Formula; Space group; Method; Remark; Result; experiment
Cd3IrO6; R3; r2SCAN meta-GGA; the magnetic order is undecided; "largest atom-resolved magnetic moment 1.08 μ_B; magnetization 0.00 T"; -
Co3PdAs2; P4mm; r2SCAN meta-GGA; -; "largest atom-resolved magnetic moment 1.63 μ_B; magnetization 0.00 T; magnitude of the spin polarisation of the Fermi-level density of states 0.00 %; energy advantage of parallel spin alignment over the best alternative arrangement -70 meV per magnetic atom"; -
tetragonal spinel CuFe2O4; -; HSE06 hybrid DFT; -; "largest atom-resolved magnetic moment 4.04 μ_B; magnetization 1.42 T"; CuFe2O4 (inverse spinel): saturation magnetisation 0.17 T
MnCoAsF; Pmmn; r2SCAN+rVV10; -; "largest atom-resolved magnetic moment 3.91 μ_B; magnetization 0.00 T; magnitude of the spin polarisation of the Fermi-level density of states 0.00 %; energy advantage of parallel spin alignment over the best alternative arrangement -9 meV per magnetic atom"; -
NiCoSnO5; Cc; r2SCAN+U+rVV10; -; "largest atom-resolved magnetic moment 1.60 μ_B; magnetization 0.42 T; energy advantage of parallel spin alignment over the best alternative arrangement 9 meV per magnetic atom"; -
NaCa3MgAlIr2O12; I41/a; r2SCAN meta-GGA; -; "largest atom-resolved magnetic moment 1.09 μ_B; magnetization 0.00 T"; -
CrGa4Ge; C2/m; r2SCAN meta-GGA; -; "largest atom-resolved magnetic moment 1.82 μ_B; magnetization 0.00 T; magnitude of the spin polarisation of the Fermi-level density of states 0.00 %; energy advantage of parallel spin alignment over the best alternative arrangement -14 meV per magnetic atom"; -
MgCrP4O12; C2/c; r2SCAN+U; the magnetic order is undecided; "largest atom-resolved magnetic moment 3.15 μ_B; magnetization 0.21 T; energy advantage of parallel spin alignment over the best alternative arrangement 0.0 meV per magnetic atom"; -